Calculated properties

DFT (r2SCAN) predicts that Ti3TaNb4Ru8 [P4mm, #99] (+1% biaxial strain parallel to (100), zero out-of-plane strain) has a density of states within about 0.4 eV of the Fermi energy of 0.716 states/eV per atom and a direction-averaged in-plane stress σ_ip (positive for tension) of 5.405 GPa. DFT (PBEsol) predicts that Cr6PSb5 [R32, #155] has a density of states within about 0.4 eV of the Fermi energy of 0.643 states/eV per atom, a degree of spin polarisation around E_F of 17.79 % and a largest local magnetic moment (spin contribution) of 2.198 μ_B. DFT (r2SCAN) predicts that Sb3Te4 [P63/m, #176] (remark: doubtful) has a density of states within about 0.4 eV of the Fermi energy of 0.419 states/eV per atom. MS2 gives ordered HfTa0.5Nb0.5C2 [P4/mmm, #123] a density of states within about 0.4 eV of the Fermi energy of 0.255 states/eV per atom. rev-vdW-DF2 gives Ti2NbN3 [C2/m, #12] (C2/m configuration, 44% heteroatomic pairs) a density of states within about 0.4 eV of the Fermi energy of 0.412 states/eV per atom. DFT (PBEsol) gives Hf3Ti2Ga3 [P63/mcm, #193] ((0001) plane strained biaxially by +1.6%) (remark: doubtful) a density of states within about 0.4 eV of the Fermi energy of 0.929 states/eV per atom and a degree of spin polarisation around E_F of -0.74 %. DFT (PBEsol) gives BaPtP [P213, #198] (-3% axial strain in the [111] direction) a density of states within about 0.4 eV of the Fermi energy of 0.405 states/eV per atom, a strain energy per atom of 7.054 meV/atom and a uniaxial stress σ (positive in tension) of -3.151 GPa. DFT (PBE) predicts that RuAl5Cu [P-6m2, #187] has a density of states within about 0.4 eV of the Fermi energy of 0.440 states/eV per atom. DFT-LDA gives Ge3Si5C4 [Pm] (+1.6% biaxial strain in the (100) plane) a density of states within about 0.4 eV of the Fermi energy of 0.170 states/eV per atom. DFT (r2SCAN) gives ordered ScTe0.5Se0.5 [P3m1, #156] (-2.25% strain along [1-100], no Poisson relaxation) a density of states within about 0.4 eV of the Fermi energy of 0.539 states/eV per atom. DFT-LDA gives Hf3AlC2 MAX phase [P63/mmc, #194] a density of states within about 0.4 eV of the Fermi energy of 0.259 states/eV per atom. DFT (PBE) gives Hf5ZrN6 [P-62m, #189] (+2.25% axial strain in the [0001] direction) a density of states within about 0.4 eV of the Fermi energy of 0.293 states/eV per atom, a strain energy per atom of 8.798 meV/atom and a uniaxial stress σ (positive in tension) of 10.53 GPa. revPBE+D3(BJ) gives Mg5Zn [P2/m, #10] (remark: doubtful) a density of states within about 0.4 eV of the Fermi energy of 0.346 states/eV per atom. PW91 gives NbZrTi2Si8 [Amm2, #38] a density of states within about 0.4 eV of the Fermi energy of 0.346 states/eV per atom. PBE+D3(BJ) predicts that ordered W0.75Mo0.25Te2 [Pm, #6] ([001]–[100] shear strain: +1.12%) has a density of states within about 0.4 eV of the Fermi energy of 0.314 states/eV per atom, a strain energy per atom of 0.066 meV/atom and a τ_shear of 0.057 GPa. DFT (PBE) gives Sc3NiSi3 [C2/m] (-4.5% biaxial strain in the (001) plane, other dimensions held) a density of states within about 0.4 eV of the Fermi energy of 0.555 states/eV per atom. DFT (PBE) gives Sr2Co5Cd5 [P-6m2] (on the lattice of Sr2Pt5Cd5) (remark: doubtful) a density of states within about 0.4 eV of the Fermi energy of 0.919 states/eV per atom. DFT (PBE) predicts that Ti2RuAl3 [I-4m2] (+2.4% biaxial strain in the (001) plane, other dimensions held) has a density of states within about 0.4 eV of the Fermi energy of 0.556 states/eV per atom, a strain energy per atom of 14.41 meV/atom and a direction-averaged in-plane stress σ_ip (positive for tension) of 5.854 GPa. DFT (PBEsol) predicts that Ag9InSn2 [P-6m2, #187] ((11-20) plane strained biaxially by -2.4%) has a density of states within about 0.4 eV of the Fermi energy of 0.318 states/eV per atom. GFN1-xTB (tight binding) predicts that NbWS4 [P-3m1, #164] (remark: doubtful: it relaxed to a cell whose proportions differ from the given one's by over 8%) has a density of states within about 0.4 eV of the Fermi energy of 0.490 states/eV per atom. DFT (PBEsol) gives HfNbTi2O8 [Cmm2, #35] (+1% axial strain in the [100] direction) a density of states within about 0.4 eV of the Fermi energy of 0.348 states/eV per atom, a degree of spin polarisation around E_F of 35.12 %, a largest local magnetic moment (spin contribution) of 0.261 μ_B, a strain energy per atom of 1.292 meV/atom and a uniaxial stress σ (positive in tension) of 3.976 GPa. PBE+D3(BJ) gives W3SnS8 [P-6m2, #187] a density of states within about 0.4 eV of the Fermi energy of 0.079 states/eV per atom. DFT (PBE) gives Cu6TeSe5 [P3m1] (-1% biaxial strain in the (0001) plane) (remark: doubtful: the k-mesh, or the interpolation on it, may be too coarse) a density of states within about 0.4 eV of the Fermi energy of 0.354 states/eV per atom. DFT (PBE) gives klockmannite CuSe [P63/mmc, #194] ((0001) plane strained biaxially by +3%) a density of states within about 0.4 eV of the Fermi energy of 0.429 states/eV per atom, a strain energy per atom of 18.36 meV/atom and a direction-averaged in-plane stress σ_ip (positive for tension) of 4.524 GPa. DFT (PBEsol) gives CuGe2N3 [Cmc21, #36] ((001) plane strained biaxially by -0.8%) a density of states within about 0.4 eV of the Fermi energy of 0.043 states/eV per atom. r²SCAN+SOC predicts that TaW4Ge3Si7 [Cm, #8] has a density of states within about 0.4 eV of the Fermi energy of 0.227 states/eV per atom. DFT (PBE) gives Zr2S3Te [Pmn21] (-3% biaxial strain in the (010) plane) (remark: doubtful) a density of states within about 0.4 eV of the Fermi energy of 0.407 states/eV per atom. DFT (PBE) predicts that MnP-type PdSi [Pnma, #62] has a density of states within about 0.4 eV of the Fermi energy of 0.280 states/eV per atom. PBE+D3(BJ) gives Sn2Pt3Se10 [P-3m1] (on the lattice of Ti2Pt3Se10) a density of states within about 0.4 eV of the Fermi energy of 0.203 states/eV per atom. PBE+D3(BJ) gives ScB2As3 [P-3m1, #164] a density of states within about 0.4 eV of the Fermi energy of 0.528 states/eV per atom. PBE+D3(BJ) gives Nb3ReS4Se4 [P3m1] a density of states within about 0.4 eV of the Fermi energy of 0.672 states/eV per atom. DFT (r2SCAN) gives V7WCN5 [Amm2, #38] a density of states within about 0.4 eV of the Fermi energy of 0.469 states/eV per atom.